{"formula": "Hg2SnSe4", "sg": "I-4", "xc": "r²SCAN+rVV10", "net spin moment [μ_B/atom]": 0.00}
{"formula": "CsCuCoF6", "sg": "C2/c", "xc": "r²SCAN", "theoretical energy band gap [eV]": 0.44}
{"formula": "β-NaFeO2-type MgSiN2", "xc": "diffusion Monte Carlo on cohesion (with LDA's fixed nodes, against r²SCAN+rVV10)", "DMC correction to the cohesive energy [eV per atom]": -0.14}
{"formula": "LaPtSi", "sg": "I4_1md", "xc": "r²SCAN", "formation energy [eV per atom]": -1.25}
{"formula": "NiPdSi2", "sg": "Pmc21", "case": "(011) surface, no spin", "xc": "r²SCAN", "surface energy [J/m²]": 1.63}
{"formula": "chalcopyrite MgSiP2", "sg": "I-42d", "xc": "derived from r²SCAN and from AFQMC on cohesion (with the RPA's size correction)", "AFQMC cohesive energy density [eV/Å³]": 0.1853}
{"formula": "ErFeIr", "sg": "Imma", "xc": "r²SCAN", "shear elastic modulus [GPa]": 67, "Young's modulus of elasticity [GPa]": 175}
{"formula": "TaGa3", "sg": "I4/mmm", "xc": "r²SCAN", "net spin moment [μ_B/atom]": 0.00}
{"formula": "Tl4SeI2", "sg": "Cmce", "case": "(100) surface", "xc": "r²SCAN+rVV10", "remark": "perhaps lowered by a distortion", "surface energy [J/m²]": 0.18}
{"formula": "Pt3Te2", "sg": "R32", "xc": "r²SCAN+rVV10", "mass per unit volume [g/cm^3]": 13.33, "formation energy ΔE_cp relative to the most competing phases [meV/atom]": 49, "cohesive energy E_c [eV per atom]": 4.92, "total DOS at the Fermi energy [per eV per atom]": 0.30}
{"formula": "LiRh2Bi", "sg": "Fm-3m", "xc": "G0W0 from HSE06 with spin-orbit coupling", "G0W0 class margin [eV]": 1.43}
{"formula": "ErCoB", "sg": "Pnma", "case": "(103) surface, spin polarization neglected", "xc": "r²SCAN", "surface energy [J/m²]": 1.65}